{"compound": "copper beryllium gallium selenide CuBeGaSe3", "space_group": "Cm", "system": "(010) slab", "method": "r2SCAN+rVV10", "electron affinity (semilocal DFT) [eV]": 3.64, "semilocal ionisation potential IP = E_vac − E_V [eV]": 4.85}
{"compound": "BaLa7Mg5Nb3O24(210) surface", "space_group": "P1", "method": "r2SCAN", "electron affinity (semilocal DFT) [eV]": 2.45, "semilocal ionisation potential IP = E_vac − E_V [eV]": 6.21}
{"compound": "SrTiGeO5(100) surface", "space_group": "P21/c", "method": "r2SCAN+rVV10", "electron affinity (semilocal DFT) [eV]": 3.73, "semilocal ionisation potential IP = E_vac − E_V [eV]": 7.07}
{"compound": "HgAu2SnTe2Se2(001) surface", "space_group": "C2", "method": "r2SCAN+rVV10", "electron affinity (semilocal DFT) [eV]": 4.24, "semilocal ionisation potential IP = E_vac − E_V [eV]": 5.38}
{"compound": "CuGa2AsSe2(001) surface", "space_group": "I-4m2", "method": "r2SCAN+rVV10", "electron affinity (semilocal DFT) [eV]": 4.38, "semilocal ionisation potential IP = E_vac − E_V [eV]": 4.69}
{"compound": "AgBiO2", "space_group": "P21/m", "system": "(001) surface", "method": "r2SCAN+rVV10", "electron affinity (semilocal DFT) [eV]": 3.66, "semilocal ionisation potential IP = E_vac − E_V [eV]": 5.10}
{"compound": "Mo2Te3Se(0001) surface", "space_group": "P3m1", "method": "r2SCAN+rVV10", "electron affinity (semilocal DFT) [eV]": 3.92, "semilocal ionisation potential IP = E_vac − E_V [eV]": 4.40}
{"compound": "GeSeS(100) surface", "space_group": "P21/c", "method": "r2SCAN+rVV10", "electron affinity (semilocal DFT) [eV]": 4.24, "semilocal ionisation potential IP = E_vac − E_V [eV]": 6.20}
{"compound": "SrSn2O3", "space_group": "Pcca", "system": "(010) surface", "method": "r2SCAN+rVV10", "electron affinity (semilocal DFT) [eV]": 3.34, "semilocal ionisation potential IP = E_vac − E_V [eV]": 5.61}
{"compound": "SrCaTbBiO6(001) surface", "space_group": "P-1", "method": "r2SCAN+rVV10", "remark": "from the mean of two faces 0.9 eV apart; about 1.0 eV more on a face of like energy; 4f levels left out", "electron affinity (semilocal DFT) [eV]": 2.80, "semilocal ionisation potential IP = E_vac − E_V [eV]": 5.49}
{"compound": "BaCdPF(102) surface", "space_group": "P4/nmm", "method": "r2SCAN+rVV10", "electron affinity (semilocal DFT) [eV]": 2.30, "semilocal ionisation potential IP = E_vac − E_V [eV]": 3.72}
{"compound": "cadmium beryllium sulfide CdBe2S3", "space_group": "Fdd2", "system": "(100) slab", "method": "r2SCAN+rVV10", "electron affinity (semilocal DFT) [eV]": 2.95, "semilocal ionisation potential IP = E_vac − E_V [eV]": 6.35}